{"formula": "monoclinic HfO2", "sg": "P21/c", "case": "P on Hf's site, net spin 0 μB at charge +1 and 1 μB at charge 0, in a metastable form at charge +1", "xc": "HSE", "remark": "one charge is never the lowest (negative U); such values missed their lab check", "Franck–Condon shift dFC in charge state +1, from the geometry of charge state 0 [eV]": 2.74}
{"formula": "wurtzite cadmium(II) selenide", "case": "magnesium-on-cadmium substitution", "xc": "HSE", "shortest Mg–Se separation, defect charge 0 [angstrom]": 2.57, "Mg off-site displacement, q = 0 [angstrom]": 0.01}
{"formula": "(001)Ge/SiO2 structure", "case": "Ge atom (bonded to 1 H at 1.53 Å, 1 O at 1.78 Å and 2 Ge at 2.44 to 2.45 Å; 0.7 Å into the Ge from the interface) in a stack", "xc": "HSE06 ΔSCF", "remark": "atoms' shifts narrowly missed their lab check; one small model of the interface", "Ge 2p BE shift (reference: mean Ge⁰ peak position inside the Ge layer) [eV]": 0.54}
{"formula": "beta-Ga2O3", "sg": "C2/m", "case": "As migration by the interstitial mechanism, path: the lowest for long-range travel along one line, charge +3", "xc": "GGA-PBEsol", "remark": "a rival form or path lies close; not checked against measurements", "ΔP_min, lowest principal value of the transition-state elastic dipole tensor less the orientational average of the ground-state one (P > 0 for expansion) [eV]": -16.1, "intermediate principal value of the saddle-point elastic dipole tensor relative to the orientation-averaged ground state (positive = expansive) [eV]": -12.1, "largest eigenvalue of ΔPij = Pij(saddle) − ⟨Pij(ground state)⟩ averaged over orientations (positive for lattice expansion) [eV]": 8.6}
{"formula": "amorphous multicomponent oxide with In, Ga and Zn cations in a mole ratio of 1:3:2", "case": "O atom (neighbours Ga at 1.92 Å (which has 4 O), In at 2.17 Å (5 O), In at 2.22 Å (6 O), In at 2.47 Å (6 O)), defect-free, quenched sample 1, 1 eV broadening, energy scale calibrated to ZnO's measured peak", "xc": "LAK with a full core hole on r²SCAN geometries", "remark": "such values missed their lab check; a learned potential made the glass", "O K-edge absorption onset at a cross section of 0.25 Mb [eV]": 531.89, "O K-edge absorption centroid position in the 528–548 eV window [eV]": 538.39, "X-ray absorption peak energy Ep (O K edge, 1st of 4 peaks) [eV]": 533.7, "O K-edge absorption peak energy (2nd of 4 peaks) [eV]": 537.9, "hν at O K-edge XAS peak 3 of 4 [eV]": 539.7, "X-ray absorption peak energy Ep (O K edge, 4th of 4 peaks) [eV]": 541.8}
{"formula": "atomic oxygen occupying a subsurface interstice of aluminum/scandium-terminated Al3Sc(111)", "case": "the most weakly bound atom of an adsorbed layer of 10.3 O atoms/nm² (9 per cell), with the others left on the surface, most stable site up to 2.15 Å deep", "xc": "rev-vdW-DF2", "remark": "this method missed its lab check on pure metals; the layer reconstructs the surface, and other reconstructions may be lower", "relative energy vs. surface O [eV]": -0.27}
{"formula": "amorphous In-Ga-Zn oxide (In:Ga:Zn = 1:1:4)", "case": "O atom (bonded to 1 In and 3 Zn; 2.70 Å from the defect) at interstitial H (charge -1; as a hydroxyl; nearest metals Zn at 2.5 Å, In at 2.5 Å, Zn at 2.6 Å, Zn at 2.6 Å and In at 2.7 Å)", "xc": "LAK on r²SCAN geometries", "remark": "such values missed their lab check; a learned potential made the glass; it may ionize in a larger cell; metals trap two of the electrons, and in HSE06 such forms are almost never as stable as charge +1; includes a lasting rearrangement of the glass", "¹⁷O quadrupolar coupling constant C_Q [MHz]": -1.61}
{"formula": "Zr(NEtMe)4 adsorbed on bare cubic TaN(100), distorted", "case": "coverage 0.65 per nm², intact", "xc": "r²SCAN+rVV10", "remark": "the thin slab distorts; the surface is metastable, as it has a lower form", "q_ads (Bader, net) [e]": -0.30, "adsorption-induced work function change [eV]": -0.91}